According to rev-vdW-DF2, the band of the antisymmetric Si-H stretch of SiH2 bonded to two Si (one mode per cell) at the reacting site after the step Si2H6(g) → Si2H5* + H* (at the two atoms of one dimer (bare Si and bare Si)) on otherwise hydrogen-saturated 2×1 silicon (001) surface (A_cell = 2.4 nm²) (remark: not checked against measurements; the product may have lower forms) has an infrared intensity per cell for polarization perpendicular to the surface of 13 km/mol.
According to rev-vdW-DF2, the band of the antisymmetric deformation of CH3 bonded to N (mixed with the umbrella of CH3 bonded to N; 8 modes per cell) at the reacting site after the step O-H* + SiMe2(NMe2)2 → O-SiMe(NMe2)2* + CH4 on hydroxylated α-cristobalite SiO₂(101) (single silanols, 4.9 OH/nm²) (A_cell = 1.6 nm²) (remark: not checked against measurements; the product may have lower forms) has an infrared intensity per cell for polarization perpendicular to the surface of 19 km/mol.